Calculated properties

CdGeP2 chalcopyrite by r²SCAN+rVV10 => energy of the α-NaFeO2-type polymorph relative to this structure 273 meV/atom
LiAlTe2 in I-42d by r²SCAN+rVV10 => energy of the α-NaFeO2-type polymorph relative to this structure 110 meV/atom